With DFT-LDA, we obtain for tetragonal calcium tin sulfide CaSnS2 in P4/nmm (starting structure Pmn2_1) an energy relative to the P21/m structure of -0.01 meV/atom.